First-principles data

Q: What does DFT-HSE06 give for monoclinic B36CSi9Y2 (Cm)?
A: The computed direct gap Eg^dir is 2.09 eV and the computed band gap with SOC is 1.86 eV.

Q: What does r²SCAN+rVV10 shifted to the HSE06 gap give for Cs3Ru2Cl9 (P63/mmc)?
A: The refractive index n (λ → ∞) is 2.00, the electronic dielectric constant is 4.00, the index of refraction at 589 nm is 1.97, the Δn(λ → ∞) is 0.262, the Δn(589 nm) is 0.395 and the direct absorption onset at α = 1 μm⁻¹ is 1.88 eV.

Q: What does DFT-r2SCAN give for Ta2FeB2 (Cmmm)?
A: The reflectivity (450 nm) is 48 %, the reflectivity (550 nm) is 51 %, the reflectivity (633 nm) is 53 % and the reflectivity (650 nm) is 53 %.

Q: What does DFT-r2SCAN give for trigonal AgF6NaPt (P-31c)?
A: The cell volume per atom is 14.7 Å³ per atom.